Calculated properties

LAK on r2SCAN geometries predicts that AlSb (F-43m) with Be on 6.25% of the Al sites (1.1×10²¹ cm⁻³) (periodic array of neutral dopants, at the undoped r2SCAN+rVV10 lattice, no spin-orbit coupling) (remark: not checked against measurements) has an energy separation of the L valley from the lowest conduction band minimum in the undoped crystal of 0.216 eV, a dopant-induced change in the L-valley offset from the conduction band edge of -0.008 eV, a height of the zone-center valley above the bottom of the conduction band in the pure host of 0.706 eV and a doping-induced shift of the Γ valley relative to the conduction band edge of -0.027 eV.
LAK on r2SCAN geometries gives GaSb (F-43m) with Tl on 3.12% of the Ga sites (5.5×10²⁰ cm⁻³) (periodic array of neutral dopants, at the undoped r2SCAN+rVV10 lattice, no spin-orbit coupling) (remark: not checked against measurements) an energy separation of the L valley from the lowest conduction band minimum in the undoped crystal of 0.126 eV, a dopant-induced change in the L-valley offset from the conduction band edge of -0.001 eV, an energy of the Δ valley (0.81 of the way from Γ to X) above the conduction band minimum in the undoped host of 0.455 eV and a change with doping in the height above the conduction band edge of the valley lying 0.81 of the way from Γ to X of 0.003 eV.
LAK on r2SCAN geometries gives ZnTe (F-43m) with As on 6.25% of the Te sites (1.1×10²¹ cm⁻³) (periodic array of neutral dopants, at the undoped r2SCAN+rVV10 lattice, no spin-orbit coupling) (remark: not checked against measurements) an energy separation of the L valley from the lowest conduction band minimum in the undoped crystal of 0.256 eV and a dopant-induced change in the L-valley offset from the conduction band edge of 0.045 eV.
TASK on r2SCAN geometries gives Tl-doped GaAs (F-43m, 6.9×10²⁰ cm⁻³, 3.12% of Ga sites substituted) (neutral dopants in a periodic supercell, undoped r2SCAN lattice parameters, without SOC) (remark: not checked against measurements) an energy separation of the L valley from the lowest conduction band minimum in the undoped crystal of 0.337 eV and a dopant-induced change in the L-valley offset from the conduction band edge of 0.002 eV.